DFT results

r2SCAN's bands fitted to HSE06's (with spin-orbit coupling) gives CuAuWTe4 (P-42c) (temperature: 600, bands: hse06, carriers: holes, doping: 19) an electronic band gap used (HSE06 hybrid functional, spin-orbit effects included) of 0.70 eV.

r2SCAN's bands fitted to HSE06's (with spin-orbit coupling) predicts that ordered Sn0.5Ge0.5Se (#14) (temperature: 600, bands: hse06, carriers: electrons, doping: 19) has an electronic band gap used (HSE06 hybrid functional, spin-orbit effects included) of 1.22 eV.